Q: What does r²SCAN give for skutterudite Sn3Ir2Se3 (R-3)?
A: The mass per unit volume is 8.84 g/cc, the decomposition energy (negative if stable) is -70 meV per atom and the cohesive energy Ec is 4.46 eV/atom.
In experiments on it, the density is 9.054 g/cm³ (rhombohedral, calculated from X-ray cell).

Task: estimate the r²SCAN result for rocksalt ScBi (Fm-3m).
Answer: photon-energy span of the hyperbolic band 0.00 eV, chroma C* 1, color coordinate L* 74, CIELAB a* 1, b* -1 and lowest plasma energy Ep over electric-field directions 2.49 eV

Q: What does PBE give for ThOs3Al2 intermetallic (P6/mmm)?
A: The E_form is -0.3 eV/atom.

Task: estimate the r²SCAN result for GaAlS2 (C2/m).
Answer: calculated energy band gap 1.8 eV

Task: estimate the r²SCAN result for CaMgIn intermetallic (Pnma).
Answer: average volume per atom 27 A^3/atom

Task: estimate the r²SCAN, from the optical spectrum result for BiTi2NCl2 (P-3m1).
Answer: ωp,intra 5.94 eV

Task: estimate the HSE06 result for sodium beryllium arsenide (NaBeAs) (P4/nmm).
Answer: E_form -0.5 eV/atom

Q: What does r²SCAN+rVV10, for the best-conducting or the mean polarisation give for B2 HgTe?
A: The energy of the first plasmon for the polarisation of highest conductivity or averaged over polarisations is 11.35 eV.